DFT results

formula  space group  theory  density of states within about 0.2 eV of the Fermi level [states/eV per atom]
Y₃Ag₂Ga  P4/mmm, #123  rev-vdW-DF2  0.702